r²SCAN predicts that L21 Pd2MnAl has a bulk modulus of 155 GPa. r2SCAN+rVV10 gives tetragonal Ag2 Cd4 Pd1 Rh1 (P4/mmm) a bulk modulus of 112 GPa. PBE gives BeB2C2 (P-4m2) a bulk modulus of 281 GPa. r²SCAN predicts that PdF2 (Pbcn) has a bulk modulus of 92 GPa. r²SCAN gives Li5OCl3 (P4/nmm) (no spin) a bulk modulus of 41 GPa. r²SCAN gives monoclinic Cu2 Sc1 Se4 Sn1 (Pm) (spin polarization neglected) a bulk modulus of 66 GPa. r²SCAN predicts that orthorhombic O3 Ra1 Th1 (Pnma) has a bulk modulus of 115 GPa. r²SCAN predicts that Pt9Pb (I4/mmm) has a bulk modulus of 229 GPa. r²SCAN predicts that orthorhombic B4 Ru2 Ta1 V3 (Amm2) (spin polarization neglected) has a bulk modulus of 288 GPa. r²SCAN gives tetragonal Gd1 N2 Th1 (I41/amd) a bulk modulus of 171 GPa. r²SCAN predicts that tetragonal B2 Be1 Cr1 V1 (P42/mnm) (spin polarization neglected) has a bulk modulus of 259 GPa. r²SCAN predicts that Mg2VB6 (P6/mmm) has a bulk modulus of 192 GPa.